iridium (Fm$\bar{3}$m, #225), Br–vacancy complex
functional: r2SCAN
remark: not checked against measurements; the small cell strains the interstitial, raising its energy
log10 of the vacancies per host atom needed to trap half of the Br (100 °C): -107.7
log10 of the vacancies per host atom needed to trap half of the Br (400 °C): -60.6
log10 of the vacancies per host atom needed to trap half of the Br (800 °C): -38.8

molybdenum (Im$\bar{3}$m, #229), Br–vacancy complex
functional: PBEsol on rescaled r²SCAN geometries
remark: not checked against measurements; the small cell strains the interstitial, raising its energy
log10 of the vacancies per host atom needed to trap half of the Br (100 °C): -112.9
log10 of the vacancies per host atom needed to trap half of the Br (400 °C): -62.7
log10 of the vacancies per host atom needed to trap half of the Br (800 °C): -39.4